VNbO$_4$(010) slab [Pbcn, orthorhombic], 5.7 Å film / DFT (PBEsol) / workfunction 4.4 eV
W$_6$Ag [C2/m, monoclinic] / r2SCAN-L (remark: doubtful: it includes the strain energy of another functional's geometry) / formation energy from the elements 0.4 eV/atom
MoIr$_5$ [C2/m, monoclinic] / PET-MAD-S 1.6 (machine-learned potential) / formation energy from the elements -0.2 eV/atom
Ta2TiSiC4 [P3m1], Bi substituting for Ta (site 1 of 2), 1 in 8 / MS1 (remark: doubtful: it includes the strain energy of another functional's geometry) / substitutional energy 4.0 eV
Sr$_2$Cu$_2$CoO$_2$Se$_2$(100) slab [I4/mmm, tetragonal], 5.8 Å film / hybrid DFT (HSE06) (remark: doubtful: the run may have ended in a false, metastable or unconverged electronic or spin state) / magnetization M 0.3 μ_B/atom
enargite-type Cu$_3$PS$_4$ / DFT (LDA) / formation energy from the elements -0.4 eV/atom
Ta$_2$Mo$_3$(110) slab [P4/mmm, tetragonal], 9.0 Å film / DFT (PBEsol) (remark: doubtful) / average DOS within approximately ±0.2 eV of the Fermi level 0.715 states/eV per atom
MgZn$_6$Se$_7$ [R3m, rhombohedral], $\mathrm{V_{Se}}^{0}$ (site 6 of 7), 42-atom cell, from the pure elements / hybrid DFT (HSE06) (remark: doubtful: it includes the strain energy of another functional's geometry) / defect formation enthalpy ΔH$_f$ 3.8 eV
MgHfO$_3$(10$\bar{1}$1) slab [R$\bar{3}$, rhombohedral], 4.4 Å film / r2SCAN+D3(BJ) / valence band maximum below the vacuum level 5.8 eV
Ga6Sn [P4/nbm], (100) surface, 8.6 Å film / DFT (r2SCAN) / E$_{surf}$ 0.5 J/m2
NbW$_2$MoS$_8$ [Imm2, orthorhombic], $\mathrm{V_{S}}^{0}$ (site 3 of 4), 24-atom cell, from the pure elements / optB88-vdW (remark: doubtful: it includes the strain energy of another functional's geometry) / defect formation enthalpy ΔH$_f$ 3.6 eV
Pb$_4$S$_2$SeTe(10$\bar{1}$0) slab [R$\bar{3}$m, rhombohedral], 3.7 Å film / HSE12 / calculated energy gap 1.3 eV
AgVF$_6$ [C2/m, monoclinic] / hybrid DFT (HSE06) (remark: doubtful: it includes the strain energy of another functional's geometry) / formation energy from the elements -2.4 eV/atom
pseudowollastonite-type SrSiO$_3$, $\mathrm{Mn_{Si}}$ (site 2 of 2), 1 in 6 / DFT (PBEsol) / substitutional energy 4.7 eV
Pd$_2$AsSe(001) slab [P2$_1$/c, monoclinic], 8.5 Å film / MACE-MPA-0 (machine-learned potential) / E$_{surf}$ 0.7 J/m2
IrRh2Zn [I-4m2], (100) surface, 3.8 Å film / rev-vdW-DF2 / average DOS within approximately ±0.2 eV of the Fermi level 1.178 states/eV per atom
Fe$_3$Co$_2$(001) slab [I4/mmm, tetragonal], 14.1 Å film / DFT (PBEsol) / mean nearest-neighbour distance 2.403 Å / distance between the top and bottom atomic planes of the slab 12.54 Å / shortest nearest-neighbor distance 2.386 Å
SrCaCr$_2$O$_8$ [I$\bar{4}$m2, tetragonal], $\mathrm{V_{Cr}}^{0}$ (site 2 of 2), 36-atom cell / vdW-DF-cx / net spin magnetisation per cell 6 μ_B / largest single-site spin moment (m$_{max}$) 1.460 μ_B
AuSn$_5$Sb$_4$ [I4/mmm, tetragonal] / HISS / average DOS within approximately ±0.2 eV of the Fermi level 0.438 states/eV per atom
HfWSi [Pnma], (100) surface, 3.4 Å film / DFT (r2SCAN) / mean nearest-neighbour distance 2.550 Å / distance between the top and bottom atomic planes of the slab 2.312 Å / shortest nearest-neighbor distance 2.511 Å
Ba$_2$NiGe [R3m, rhombohedral] / hybrid DFT (HSE06) (remark: doubtful: it includes the strain energy of another functional's geometry) / formation energy from the elements -0.4 eV/atom
Ba$_4$H$_4$Se$_4$I$_3$Br [Cm, monoclinic] / MS-PBEl (remark: doubtful: it includes the strain energy of another functional's geometry) / ΔE$_{mix}$ vs. P63mc BaHSeI and P63mc BaHSeBr 1.914 meV/atom
MgCd$_3$Zn$_2$Te$_6$ [Cm, monoclinic] / hybrid DFT (HSE06) / calculated energy gap 1.8 eV
NbRh, (001) film, about 11 Å thick, with V for the outermost Nb / DFT (PBEsol) / workfunction 4.5 eV
HfNb2C2 [C2/m], Y substituting for Hf, 1 in 7 / DFT (PBEsol) / substitutional energy 1.1 eV
TaMo6 [R-3] / DFT (PBEsol) / cell volume per atom 16 Å³ per atom
HfZrAg$_2$(110) slab [P4mm, tetragonal], 9.7 Å film / hybrid DFT (HSE06) / calculated energy gap 0.0 eV
Sn$_2$NiF$_6$ [P$\bar{3}$, trigonal], nanosheet, 1 layer / TASK / valence band maximum below the vacuum level 6.7 eV
CoPt$_2$Al$_4$(0001) slab [R$\bar{3}$m, rhombohedral], 13.5 Å film / HSEsol+SOC (remark: doubtful) / workfunction 4.4 eV
In2TeS [R3m], sheet, 1 layer / rVV10 / cleavage energy 0.3 J/m2
AlVO$_4$(001) slab [C2/m, monoclinic], 6.0 Å film / DFT (PBEsol) / EA 4.6 eV
Li14Mn2O9 [P-3] / DFT (PBEsol) / cell volume per atom 9 Å³ per atom